With PBEsol on rescaled r²SCAN geometries, we obtain for a free-standing (101̄1) nanofilm (thickness 1.11 nm) of Ti (P6₃/mmc, #194) (10 atomic planes, both surfaces ending in Ti 0.37 Å above the adjacent plane as cut) (remark: functionals differ widely on its moments) a highest atom-resolved magnetic moment of 0.46 Bohr magnetons, a minimum local magnetic moment (negative if antiparallel to the largest) of -0.46 Bohr magnetons and a signed sum of atomic magnetic moments in the 10-atom cell of 0.00 Bohr magnetons.
With PBEsol, we obtain for (0001) cleavage through a layer of substitutional Ir on Co sites in Co (P6₃/mmc, #194) (4.78 Ir atoms/nm² (1 per 4 primitive surface cells), charge-neutral supercell, cleaved between atomic layers 1.98 Å apart) a largest site magnetic moment with the two halves pulled rigidly apart by 2.2 Å of 1.78 Bohr magnetons and a maximum local magnetic moment at large rigid separation of 1.79 Bohr magnetons.
Calculations on a free-standing 0.94 nm diameter [100] nanowire of Al3Zr (I4/mmm) (D023 structure, 16 atoms per repeat, as Al12Zr4) with RPBE on rescaled r²SCAN geometries (remark: its moments gain little, and may vanish with more k-points) yield a highest atom-resolved magnetic moment of 0.11 Bohr magnetons, a minimum local magnetic moment (negative if antiparallel to the largest) of 0.00 Bohr magnetons and a signed sum of atomic magnetic moments in the 16-atom cell of 0.34 Bohr magnetons.
With r2SCAN, we obtain for an unsupported Ø 1.21 nm nanowire with [110] axial orientation, made of Al₃Ru₂ (I4/mmm, #139) (wire stoichiometry Al₂₂Ru₁₅, 37 atoms in the 1D unit cell) (remark: magnetic here, unlike the bulk, perhaps spuriously; functionals differ widely on its moments) a highest atom-resolved magnetic moment of 1.16 Bohr magnetons, a minimum local magnetic moment (negative if antiparallel to the largest) of -0.03 Bohr magnetons and a signed sum of atomic magnetic moments in the 37-atom cell of 1.59 Bohr magnetons.